Calculated properties

r2SCAN+rVV10 run on platinum molybdenum oxide (Pt17MoO36) (No. 164), (01-11) facet finished: surface formation energy = 1.5 J/m2
DFT-r2SCAN run on sodium calcium yttrium fluoride (NaCaYF6) (No. 143), (10-10) facet (remark: may be polar) finished: surface formation energy = 0.8 J/m2
DFT-r2SCAN run on Hf5Ge2Sb2 (No. 64) finished: atomic volume = 21 Å3/atom
r2SCAN, against HSE06's band edges run on β-MgMoO4, Cd_i defect finished: donor ionization energy ΔED from the conduction band edge = 1.45 eV, acceptor energy level EA measured from the top of the valence band = 4.74 eV, deepest defect level measured from the nearest band edge = 1.82 eV